the reaction Al(EtCp)Cl2* → AlCl2* + (EtCp)* on Al/Co-terminated CoAl(110) by r²SCAN+rVV10//rev-vdW-DF2 (remark: this method puts whole depositions too far uphill; the slab's lower magnetic state isn't used) -> reaction energy for separately adsorbed reactants and products 0.46 eV
SiH₃I(a) → SiH₃(a) + I(a) on the Si-terminated (111) face of CoSi₂ by optB88-vdW//rev-vdW-DF2 (remark: not checked against measurements) -> reaction energy for separately adsorbed reactants and products -1.07 eV